Compound, Symmetry, Functional, Result
HfNbC2, "Imma, orthorhombic", DFT-PBE, volumetric mass density 10.34 g/cm³; mean nearest-neighbour (NN) spacing 2.268 Å; lattice constant a 6.444 Å; lattice parameter b 9.131 Å; unit-cell edge length c 6.451 Å
Sr2ScNbO6, "P4/mmm, tetragonal", DFT-PBE, volumetric mass density 4.986 g/cm³; mean nearest-neighbour (NN) spacing 2.148 Å; lattice constant a 4.075 Å; unit-cell edge length c 8.203 Å; average nearest-neighbor distance at the 4-coordinate Sr site 2.733 Å